First-principles data

Compound, Case, Functional, Remark, "avg. Bader charge (4 O sites, 2.1 Å from defect center) [e]", Bader charge on a single O atom at 2.5 Å from the defect centre [e], "avg. Bader charge (2 Hf sites, 2.5 Å from defect center) [e]", Bader charge on a single O atom at 2.6 Å from the defect centre [e], Bader charge on a single Hf atom at 2.8 Å from the defect centre [e], Bader charge on a single Hf atom at 2.9 Å from the defect centre [e]
monoclinic hafnium oxide, "interstitial Ti, in the q = 0 charge state", r²SCAN, the ground state's spin is unsure, -1.34, -1.39, 2.40, -1.38, 2.46, 2.57